{"formula": "Se2 Te1 Zn3", "sg": "P3m1", "xc": "PBEsol", "conduction-band effective mass [m_e]": 0.08}
{"formula": "Bi1 O2 S2 Sb1", "sg": "Cmcm", "xc": "r2SCAN", "conduction-band effective mass [m_e]": 0.37}